We ran r2SCAN on tetragonal CuZn2Ga (P4/mmm, tetragonal) (remark: doubtful) and found that its average Fermi velocity is 9.686 10⁵ m/s.

We ran HSE06 on rhombohedral RbCd2BO3BrCl (R3, rhombohedral) and found that its ΔH_f is -1.76 eV atom⁻¹.

When Sr2OsH6 (Fm-3m) is calculated with HSE06, the calculated band gap is 3.68 eV.

When orthorhombic SrO2 (Cmcm, orthorhombic) (+1.5% uniaxial strain along [001]) is calculated with r²SCAN+D3(BJ), the static k value is 6.7.